DFT results

reaction Al(CH3)2Cl* → Al(CH3)2* + Cl* on Al-terminated Al3Ta(110) precovered with 8.6 Cl per nm², in-plane cell area 1.4 nm² by harmonic transition-state theory on r2SCAN+rVV10//rev-vdW-DF2 (remark: the same calculation in rev-vdW-DF2 missed its lab check on clean surfaces' barriers; the surface itself rearranges; an adsorbed state may be short-lived; the layer has a lower arrangement that the search missed; the layer rearranges into a higher form than its reference, and a lower one may exist; may include a further rebuilding of the surface; may be too fast, as any rise to the separated fragments isn't counted; the reactant is unbound in this method, so this means little) → log₁₀ of the forward rate constant k_f (s⁻¹) at 200 °C 0.7, log₁₀ of the forward rate constant k_f (s⁻¹) at 300 °C 3.1, log₁₀ of the forward rate constant k_f (s⁻¹) at 400 °C 4.8
added oxygen atom in amorphous W50Si20N30, average of cells, highest saddle of the minimax percolating path by r²SCAN (remark: a learned potential made the glass) → closest host-atom distance from O 1.75 angstrom, coordination number of O 3.7
amorphous Ga-Zn-O with Ga:Zn = 2:1, O atom (bonded to 2 Ga and 1 Zn at 1.84 to 1.98 Å), quenched structure 7, no defects by r²SCAN (remark: such values missed their lab check; a learned potential made the glass) → ¹⁷O QCC (C_Q) 4.24 MHz, EFG asymmetry parameter η 0.51
Al(dmap)Cl2 adsorbed on Al/Cu-terminated η2-CuAl(001) (axes b < c < a), dmap: 1-dimethylamino-2-propoxide by rev-vdW-DF2 (remark: this method missed its lab check on binding energies) → harmonic Gibbs free energy of adsorption at 10 Pa and 200 °C -0.55 eV, harmonic Gibbs free energy of adsorption at 10 Pa and 300 °C -0.26 eV, harmonic Gibbs free energy of adsorption at 10 Pa and 400 °C 0.03 eV
amorphous Ga-Zn-O with Ga:Zn = 1:2, O atom (neighbours Ga at 1.84 Å (which has 4 O), Ga at 1.84 Å (4 O), Zn at 1.96 Å (4 O)), defect-free, melt-quenched sample 1, broadened by 1 eV, energy scale aligned to the experimental peak of ZnO by r2SCAN with half a core hole (remark: such values missed their lab check; a learned potential made the glass) → photon energy at which the O K-edge absorption cross section first reaches 0.25 Mb 532.95 eV, O K-edge absorption centroid position in the 528–548 eV window 539.19 eV, energy of the absorption maximum in the single-peaked O K-edge spectrum 537.6 eV
ordered Ga0.5Al0.5Sb in P-4m2, #115, N interstitial, ordered alloy by DD-RSH-CAM (remark: a lower state may be missing; spin-orbit coupling matters here, and is left out; this method missed its lab check) → trap level E_t − E_v (0/-) 0.58 eV, trap depth E_c − E_t (0/-) 0.58 eV
HCOOH adsorbed on Ir(111) precovered with 3.1 acac per nm², 1.61 nm² cell, acac: acetylacetonate by rev-vdW-DF2 (remark: the layer rearranges into a lower form than its reference; the layer has a lower arrangement that the search missed; the search may have missed a lower arrangement of the layer) → net Bader charge of the adsorbate -0.06 e, change in surface work function after adsorption 0.17 eV, highest harmonic wavenumber of the adsorbate 2904 cm-1
monolayer of Ga2SeTe2 adopting the α-In2Se3 structure, layer sequence Te–Ga–Se–Ga–Te from top to bottom, in a form that is polar, but stacked as AbBaC, on the polar form's lattice by PBEsol (remark: not checked against measurements; the gap closes away from the polar form, so it's sensitive to the k-mesh) → energy measured from that of the polar configuration 23.95 meV per 5-atom cell
α-cristobalite SiO2(101) surface with 4.9 single silanol groups per nm², band of the umbrella of CH3 bonded to N (one mode per cell) at the reacting site before the step O-Hf(C5H5)(NMe2)(OH)* + H2O → O-Hf(C5H5)(OH)2* + HNMe2 (earlier: HfCp(NMe2)3 binds at O-H and loses NMe2 as HNMe2, then H2O replaces the grafted group's NMe2 with OH, releasing HNMe2), in-plane cell area of 1.6 nm² by r2SCAN+rVV10 (remark: such values missed their lab check in r2SCAN+rVV10) → harmonic frequency 1432 cm-1, harmonic frequency with H replaced by D 1047 cm-1
clean GaAs(110) surface, C atom (in C2H5; bonded to 3 H and C) of reacted GaEt3 (split into C4H10Ga (on As) and C2H5 (on Ga)), 0.74 nm⁻² coverage by r2SCAN ΔSCF on r2SCAN+rVV10 geometries (remark: its lab check passed, but had no case like this; other products may be lower) → C 1s core ionization energy (relative to the vacuum level of the surface with no adsorbate, calibrated using one experimental peak) 289.29 eV
4H-SiC in P63mc, Mg on Si's site next to Sc on Si's site, 4H polytype, charge 0, spin 3/2, on the hexagonal site of Si and the quasi-cubic site of Si, about Cs symmetry, nucleus: Si with 4 C at 1.82 to 1.88 Å, 3.95 Å from the atom with the most spin, mean of 2 alike by HSE06 (remark: the ground state is unsure; the isotropic part lacks core polarization) → ²⁹Si A-tensor principal component of least magnitude 7.99 MHz, ²⁹Si hyperfine parameter A_2 (principal values ordered by magnitude) 9.45 MHz, silicon-29 hyperfine interaction along the principal axis of strongest coupling 9.92 MHz
pristine (111) facet of Au, ordered monolayer of the phosphonic acid C10H6F17O3P (R-PO(OH)2 → RPO3* + H2, R = 1H,1H,2H,2H-perfluorodecyl), 2.75 molecules/nm², 1 per cell by optB88-vdW on rev-vdW-DF2 geometries (remark: this kind of calculation missed its lab check; such changes were mostly too negative; noisy by about 0.05 eV; without the herringbone reconstruction) → overlayer-induced change in work function ΔW 1.89 eV